First-principles data

- α-SnO in P4/nmm, N on O's site: HSE06 trap depth E$_c$ − E$_t$ (0/-1) 0.23 eV
- Sc$_2$MnAg in P4/mmm, #123: r²SCAN + SOC magnetocrystalline anisotropy constant -0.19 MJ/m³, E$_{MAE}$ -0.093 meV per magnetic atom
- Cr3Zr on amorphous SiO2: r2SCAN (remark: a learned potential made the glass) unrelaxed work of separation 2.173 J/m2
- KHgPd$_2$F$_8$ in P$\bar{1}$, #2: r2SCAN principal EFG component V$_{zz}$ at the Hg site 17.3 ×10²¹ V/m², quadrupole asymmetry parameter for mercury 0.57
- WOF4 in I4, V on W's site, in the growth that favours it most: r²SCAN+rVV10 with HSE06 band edges formation energy for E$_F$ in the middle of the band gap 1.94 eV
- Ba5Ag2Ga in I4/mcm: r2SCAN A^U 1.2
- Li$_2$Mg$_2$IrAuIn$_2$ in P$\bar{4}$m2, #115, Mössbauer hyperfine parameters of 197Au: r2SCAN Au quadrupole splitting 0.14 mm/s, principal EFG component V$_{zz}$ at the Au site 1.31 ×10²¹ V/m², quadrupole asymmetry parameter for gold 0.00
- YAuO in P4/nmm, #129: r2SCAN daylight transmittance of a 10 nm film 28 %
- BaMg4Ge3 in P4/mmm: r²SCAN + SOC (remark: The undoped crystal's own electrons and holes change the coefficient by 10 μV/K or more up to 10²⁰ per cm³ at 300 K, up to 10²¹ at 600 K and up to 10²¹ at 900 K, and the second set's often at heavier doping and lower temperature too. Those values hang on the overlap, and on giving electrons and holes the same relaxation time. r2SCAN can close a real gap. HSE06 gives these bands no gap) intrinsic c-axis thermopower at 900 K 16 uV/K
- copper aluminum telluride in I$\bar{4}$2d, #122, geometry optimized at the r²SCAN+rVV10 level: G0W0 from r²SCAN, plus r²SCAN's shift by spin-orbit coupling theoretical minimum vertical gap between the valence and conduction bands 2.24 eV; vs experimental value: band gap = 2.06 eV (chalcopyrite, 300 K)
- TaNb2Au in P4mm: r2SCAN principal EFG component V$_{zz}$ at the Au site -18.9 ×10²¹ V/m², quadrupole asymmetry parameter for gold 0.00
- NiPd$_8$Cu$_2$ in C2/m, #12: r2SCAN nickel 3d occupation number per atom 8.6, occupied Ni 3d band center relative to the Fermi level -2.41 eV, palladium 4d occupation number per atom 9.3, occupied Pd 4d band center relative to the Fermi level -2.65 eV, copper 3d occupation number per atom 9.8, occupied Cu 3d band center relative to the Fermi level -2.07 eV